{"formula": "Ru(0001)-(2×2) with 0.25 ML of O in hcp sites", "case": "N atom (in C4H12N2Si; bonded to 2 C and Si) of reacted SiH2(NMe2)2 (split into C4H12N2Si (on O and Ru) and 2 × H (on Ru)), surface coverage 0.99 nm⁻²", "xc": "r2SCAN+rVV10", "remark": "other products may be lower", "shortest N–C bond length [angstrom]": 1.45, "N-C bond length (max) [angstrom]": 1.46, "interatomic distance between bonded N and Si atoms [angstrom]": 1.71, "vertical offset Δz from the highest non-H atom of the pre-adsorption surface [angstrom]": 2.4}
{"formula": "hydroxylated monoclinic ZrO₂(1̄11) surface (4.5 bridging OH/nm²)", "case": "N atom (in C9H24HfN3; bonded to 2 C and Hf) of the adsorbed product of the step O-H* + Hf(NEtMe)4 → O-Hf(NEtMe)3* + HNEtMe, surface coverage 0.75 nm⁻²", "xc": "r2SCAN+rVV10", "remark": "the product may have lower forms", "shortest N–C bond length [angstrom]": 1.45, "N-C bond length (max) [angstrom]": 1.46, "interatomic distance between bonded N and Hf atoms [angstrom]": 2.07, "vertical offset Δz from the highest non-H atom of the pre-adsorption surface [angstrom]": 3.2}